r2SCAN+rVV10 run on amorphous (La₂O₃)₀.₄₇₁(HfO₂)₀.₄₄₁(ZrO₂)₀.₀₈₈ (remark: a learned potential made the glass; this method failed its lab check; its conductivities tend to be low) finished: Allen-Feldman thermal conductivity at 300 K = 0.762 W/(m K), thermal diffusivity at 300 K = 0.340 mm²/s